DFT results

Task: estimate the PBE+D3(BJ) result for TiSnS₄ (space group P-3m1).
Answer: lowest zone-centre optic mode frequency (negative when imaginary) 32.39 cm⁻¹

Q: What does SevenNet-l3i5 (machine-learned potential) give for cubic perovskite lead titanate?
A: The lowest zone-centre optic mode frequency (negative when imaginary) is -187.6 cm⁻¹.

Q: What does MACE-MPA-0 (machine-learned potential) give for CsCl-type HfOs (biaxially strained by -2% in the (111) plane)?
A: The lowest zone-centre optic mode frequency (negative when imaginary) is 136.9 cm⁻¹.

Task: estimate the GGA-PBE result for rocksalt sodium hydride (biaxially strained by -1% in the (001) plane).
Answer: lowest zone-centre optic mode frequency (negative when imaginary) 464.2 cm⁻¹ and mean clamped-ion dielectric constant 3.133

Q: What does SevenNet-l3i5 (machine-learned potential) give for In3P2Sb (space group I-4m2)?
A: The lowest zone-centre optic mode frequency (negative when imaginary) is 52.83 cm⁻¹.

Q: What does PET-MAD-S 1.6+D3(BJ) (machine-learned potential) give for TiO2 (space group P42/nmc) (on the lattice of HfO2)?
A: The lowest zone-centre optic mode frequency (negative when imaginary) is -146.3 cm⁻¹.

Task: estimate the SevenNet-0 (machine-learned potential) result for ScAlPAs (space group Pmm2).
Answer: lowest zone-centre optic mode frequency (negative when imaginary) 97.65 cm⁻¹

Task: estimate the r²SCAN result for a two-dimensional crystal of cobalt chloride (CoCl₂) (biaxial strain ε∥ = +3.6%).
Answer: lowest zone-centre optic mode frequency (negative when imaginary) 154.2 cm⁻¹